Compound	Symmetry	Case	Functional	Remark	Result
ordered Cd₀.₂₅Zn₀.₇₅S	P-43m	(100) facet, outermost layer a half layer of Zn, subsurface 2 S, from the bulk band edges	hybrid DFT (HSE06)	-	ionization potential 6.31 eV
Ag₂Zr	I4/mmm	(101) facet, outermost layer a half layer of Zr, subsurface Ag	DFT (r2SCAN)	-	tensile surface stress averaged over directions 1.2 N/m
BaCaS₄Si	P2₁/m	(001) facet, outermost layer Ba, subsurface S, from the bulk band edges	hybrid DFT (HSE06)	-	ionization potential 4.00 eV
YTi2Ga4	I4/mmm	neutral Y vacancy, Y-rich	DFT (r2SCAN)	-	unrelaxed formation energy 3.79 eV; change of net moment 0.0 μB
cadmium telluride	-	P hopping between interstitial positions, q = +1	RPA+ on r2SCAN's orbitals	At the highest saddle the closed shell isn't the lowest electronic state; r2SCAN's gap at that k-point is only 0.16 eV in one structure, and the RPA is unsure at small gaps; this method missed its lab check	migration barrier (in all three dimensions) 0.67 eV
Ba₂In₂O₆Sr	I4/mmm	(103) facet, outermost layer Ba, subsurface O, from the bulk band edges	DFT (r2SCAN)	-	electron affinity 1.93 eV
InGa7As8	F-43m	Fe on Ga's site, site 24g at 0.0 0.25 0.25	r2SCAN with HSE06 band edges	-	transition level above valence band (0/-1) 0.61 eV; transition level below conduction band (0/-1) 0.44 eV
Si₄Ta₃Ti₃	Amm2	(113) facet, outermost layer Ta, subsurface Ti	DFT (r2SCAN)	-	work function 4.04 eV
Bi2Se2S	Pnma	S vacancy	r2SCAN+rVV10 with HSE06 band edges	-	zero phonon line (hole capture at charge 0) 1.03 eV; relaxation energy (hole capture at charge 0) 0.44 eV; mean phonon energy (hole capture at charge 0) 9 meV; lower bound on the Huang Rhys factor (hole capture at charge 0) 47.1; classical barrier to nonradiative capture (hole capture at charge 0) 0.20 eV; emission peak if radiative (hole capture at charge 0) 0.59 eV
K3NbSe4	Pnma	F on Se's site, site 8d at 0.17 0.57 0.95	r2SCAN+rVV10 with HSE06 band edges	further charges may be stable	emission width at 300 K (hole capture at charge 0) 0.39 eV
molybdenum trifluoride	R-3c	(01-12) facet, outermost layer a half layer of F, subsurface F and Mo, from the bulk band edges	r2SCAN+U	-	electron affinity 2.85 eV
titanium dioxide-II	-	Ti vacancy defect (v_Ti), optimal growth conditions for forming the defect	r2SCAN with HSE06 band edges	-	formation energy with Fermi level at valence band top (charge +2) 4.16 eV; formation energy with Fermi level at valence band top (charge +1) 4.70 eV; formation energy with Fermi level at valence band top (charge 0) 6.29 eV; formation energy with Fermi level at valence band top (charge -1) 8.11 eV; formation energy with Fermi level at valence band top (charge -2) 9.70 eV; formation energy with Fermi level at valence band top (charge -4) 11.88 eV